## orthorhombic magnesium orthogermanate in Imma, germanium-on-magnesium antisite (GeMg), site 4c at 0.25 0.25 0.25
DD-RSH-CAM results
remark: further charges may be stable
(0/2+) CTL above the VBM: 6.10 eV
(0/2+) CTL below the CBM: 0.81 eV

## orthorhombic Hf2Al3 (111) in Fdd2, terminated by Al over Al and Hf
r2SCAN results
work function: 4.23 eV

## monoclinic thulium pentaphosphide (010) in P21/m, terminated by P over P and P, from the bulk band edges
r2SCAN results
remark: 4f levels left out
electron affinity: 5.10 eV

## orthorhombic LiSrBi (001) in Pnma, terminated by Sr over Bi, from the bulk band edges
r2SCAN+rVV10 results
E_vac − E_VBM: 2.28 eV

## ordered zinc-blende In0.5Ga0.5As, Zr_i migration, +2 charge state
RPA+ on HSE06's orbitals results
remark: The program warned of gap_may_close
diffusion barrier in the (0 0 1) plane: 1.07 eV

## tetragonal ZrMnRh2 (001) in P4/mmm, terminated by a half-occupied layer of ZrMn over 2 Rh
r2SCAN results
surface formation energy: 2.40 J m⁻²

## cubic Ba4TiP4 (110) in P-43n, terminated by Ba over P, Ba, BaP, TiP, Ba, P (out of BaP) and BaP, from the bulk band edges
HSE06 results
E_vac − E_VBM: 2.66 eV

## tetragonal vanadyl phosphate in P4/n
r2SCAN+rVV10 results
E_exf per unit area: 22.7 meV/Å²
E_exfol/atom: 61 meV/atom
single-layer ionization energy (IE): 8.05 eV
electron affinity of an isolated layer: 6.07 eV

## scheelite-type silver pertechnetate (112), terminated by O over O, O and O, from the bulk band edges
r2SCAN results
E_vac − E_VBM: 7.33 eV

## Th2Tl in I4/mcm, (110) surface, ending in half a plane of Th over 2 Tl and, on the other side, ending in half a plane of Th over 2 Th
r2SCAN results
γ_avg: 1.26 J m⁻²
directionally averaged mean tensile surface stress f: 1.4 N/m

## tetragonal BeCN2 in I-4m2, iron substituting for beryllium (FeBe)
r2SCAN with HSE06 band edges results
remark: further charges may be stable
unpaired electron count at charge +1: 5
unpaired electron count at charge 0: 4
unpaired electron count at charge -1: 3
unpaired electron count at charge -2: 2
unpaired electron count at charge -3: 5

## hexagonal HoCuAl (11-21) in P-62m, terminated by 2 Cu over 2 Ho
r2SCAN results
work function: 3.45 eV

## monoclinic Cu2TiTe3 in C2/m, copper-on-titanium antisite (CuTi), in the growth that favours it most
r2SCAN with HSE06 band edges results
remark: further charges may be stable
formation energy for E_F in the middle of the band gap: 0.86 eV

## LuV0.5Fe0.5O3 in Pnma, disordered solid solution
r2SCAN+U results
average first-neighbour V–O interatomic distance: 2.01 Å
average first-neighbour Fe–O interatomic distance: 2.02 Å

## monoclinic barium metaphosphate (001) in P21/c, terminated by O over P, from the bulk band edges
r2SCAN results
electron affinity: 2.48 eV

## calcium ferrite-type strontium scandate, neutral vacancy on the oxygen sublattice (VO), site 4c at 0.38 0.25 0.52, O-rich
r2SCAN results
ΔE_f: 7.07 eV